Computed values

orthorhombic Hf₂Ta₂C₃N [Pmmm, #47], neutral Ta antisite on the Hf site (Ta_Hf) (next to 4 C and 2 N), 32-site supercell by PBEsol => density of electronic states g(E) within roughly 0.4 eV on either side of the Fermi level 0.268 states/eV per atom
A15 Mo₃Ge [Pm3̄n, #223], Au substitutional on Mo (Au_Mo), 1 out of 24 by mBEEF => density of electronic states g(E) within roughly 0.4 eV on either side of the Fermi level 0.538 states/eV per atom